Simulation summary

According to WC, TiNb3Co8 (space group P3m1) has a calculated bandgap energy of 0.0 eV. At the HSE06+D3(BJ) level, AgC4N3 (space group Ima2) (+1.6% biaxial strain in the (010) plane) shows a calculated bandgap energy of 4.8 eV. At the r2SCAN level, Hf2GeSiO8 (space group I-4) (ε_biax = +1% in the (001) plane) shows a calculated bandgap energy of 5.1 eV. According to HSE06, NbW2Mo8 (space group C2/m) (-2.4% biaxial strain in the (010) plane) has a calculated bandgap energy of 0.0 eV. At the r2SCAN+rVV10 level, rutile SnO2 (space group P42/mnm) (+1.5% biaxial strain in the (100) plane) shows a calculated bandgap energy of 1.7 eV. Experiment gives unstrained SnO2 (tetragonal, P42/mnm) a band gap of 3.6 eV. At the HSE06 level, NbV4Ir (space group F-43m) (same cell size and shape as NbV4Co) shows a calculated bandgap energy of 0.0 eV. According to LDA (VWN), IrSe2 (space group P4_2/mnm) has a calculated bandgap energy of 0.0 eV. Experiment gives IrSe2 (orthorhombic, Pnma) an optical gap of 1.0 eV (polycrystal, p-type, approximate value). According to TASK, Ag2SnS2Te (space group Cmc21) (+0.5% uniaxial strain along [100]) has a calculated bandgap energy of 1.1 eV. At the HSE06 level, Pb3CdSe4 (space group Amm2) (at 4 GPa) shows a calculated bandgap energy of 0.7 eV. At the SCAN+rVV10 level, IrCu4Al5 (space group C2/m) shows a calculated bandgap energy of 0.0 eV. At the HSE06+D3(BJ) level, CH2ClI (space group Pna2_1) shows a calculated bandgap energy of 4.6 eV. According to PBEsol, a sheet of Sn2SeTe (-1% biaxial strain in its plane) has a calculated bandgap energy of 0.4 eV.